First-principles data

Calculations on Au in an interstitial position (Auᵢ) in β-Si₃N₄ in P6₃/m (charge state +1) with PBEsol (partly with r²SCAN force constants) + T-matrix (remark: not checked against measurements; the defect's scattering is probably a little low; a charged defect's resonance can depend on the cell's size; this method makes the pure crystal's conductivity far too high) yield a lowest-lying phonon scattering resonance frequency, phase-shift derived, sharp or broad of 1.6 THz.
Calculations on the aluminum monovacancy (V_Al) in zinc-blende AlP in F4̄3m (charge state -3) with r²SCAN + T-matrix (remark: not checked against measurements; the defect's scattering is probably a little low; a charged defect's resonance can depend on the cell's size; the change in the bonds probably reaches beyond the atoms calculated; a lower structure may have been missed; this charge state may not be the stable one) yield a lowest-lying phonon scattering resonance frequency, phase-shift derived, sharp or broad of 4.9 THz.
Calculations on Pt at the Mg position (Pt(Mg)) in rock-salt MgO (charge state 0, 2 unpaired spins) with HSE06 (partly with r²SCAN force constants) + T-matrix (remark: not checked against measurements; leaves out scattering by the defect's spin or reorientation) yield a lowest-lying phonon scattering resonance frequency, phase-shift derived, sharp or broad of 3.4 THz.
Calculations on Zn in an interstitial position (Znᵢ) in cubic diamond (C) (charge state +2) with HSE06 (partly with r²SCAN force constants) + T-matrix (remark: not checked against measurements; from a small supercell, whose images affect the defect strongly) yield a lowest-lying phonon scattering resonance frequency, phase-shift derived, sharp or broad of 5.0 THz.
With PBEsol (partly with r²SCAN force constants) + T-matrix, we obtain for Mg in an interstitial position (Mgᵢ) in c-BAs (charge state +2) (remark: not checked against measurements; from a small supercell, whose images affect the defect strongly) a lowest-lying phonon scattering resonance frequency, phase-shift derived, sharp or broad of 7.6 THz.
Calculations on Mn on Si's site in 4H-SiC in P63mc (4H polytype, quasi-cubic (k) Si site, charge +1, 2 unpaired electrons) with r²SCAN + T-matrix (remark: not checked against measurements; the defect's scattering is probably a little low; a charged defect's resonance can depend on the cell's size; leaves out scattering by the defect's spin or reorientation) yield a lowest-lying phonon scattering resonance frequency, phase-shift derived, sharp or broad of 6.5 THz.
Calculations on Mg at the Zn position (Mg(Zn)) in wurtzite ZnO in P6₃mc (zero net charge) with PBEsol (partly with r²SCAN force constants) + T-matrix (remark: not checked against measurements) yield a lowest-lying phonon scattering resonance frequency, phase-shift derived, sharp or broad of 5.1 THz.
With PBEsol (partly with r²SCAN force constants) + T-matrix, we obtain for P in an interstitial position (Pᵢ) in alpha-Al₂O₃ in R3̄c (charge state +3) (remark: not checked against measurements; the defect's scattering is probably a little low; a charged defect's resonance can depend on the cell's size) a lowest-lying phonon scattering resonance frequency, phase-shift derived, sharp or broad of 6.0 THz.
With r²SCAN + T-matrix, we obtain for Ag at the Ga position (Ag(Ga)) in ZnInGaO₄ in R3m (ordered cell, neutral defect) (remark: not checked against measurements; the real, disordered material conducts heat much less well) a lowest-lying phonon scattering resonance frequency, phase-shift derived, sharp or broad of 2.3 THz.
With r²SCAN + T-matrix, we obtain for Fe at the B position (Fe(B)) in c-BN (defect charge -1, spin magnetic moment 4 μ_B) (remark: not checked against measurements; the defect's scattering is probably a little low; a charged defect's resonance can depend on the cell's size; leaves out scattering by the defect's spin or reorientation) a lowest-lying phonon scattering resonance frequency, phase-shift derived, sharp or broad of 5.9 THz.
Calculations on As at the Ga position (As(Ga)) in corundum-type Ga₂O₃ (zero net charge) with HSE06 (partly with r²SCAN force constants) + T-matrix (remark: not checked against measurements) yield a lowest-lying phonon scattering resonance frequency, phase-shift derived, sharp or broad of 2.5 THz.
Calculations on Al in an interstitial position (Alᵢ) in zinc-blende BP in F4̄3m (defect charge +2, spin magnetic moment 1 μ_B) with r²SCAN + T-matrix (remark: not checked against measurements; leaves out scattering by the defect's spin or reorientation; the force constants are rough; sensitive to a small gap between the defect's levels) yield a lowest-lying phonon scattering resonance frequency, phase-shift derived, sharp or broad of 9.1 THz.
With r²SCAN + T-matrix, we obtain for As at the O position (As(O)) in bixbyite In₂O₃ in Ia3̄ (charge state +1, As relaxed off-center) (remark: not checked against measurements; the defect's scattering is probably a little low; a charged defect's resonance can depend on the cell's size) a lowest-lying phonon scattering resonance frequency, phase-shift derived, sharp or broad of 2.1 THz.
Calculations on Ru at the Ge position (Ru(Ge)) in zinc-blende GeSi (ordered cell, neutral defect) with PBEsol (partly with r²SCAN force constants) + T-matrix (remark: not checked against measurements; from a small supercell, whose images affect the defect strongly; the real, disordered material conducts heat much less well) yield a lowest-lying phonon scattering resonance frequency, phase-shift derived, sharp or broad of 2.7 THz.